kappa-Fe3AlC (Pm-3m), (111) surface by PBEsol → workfunction 5.18 eV
LiSc2TaN4 (P21/m) by r2SCAN → V/N 11.0 Å³/atom
LiY2O3 (No. 65) by HSE06 → computed band gap Eg 0.00 eV
Ca4Ti3VN8 (No. 99) by r2SCAN → V/N 13.2 Å³/atom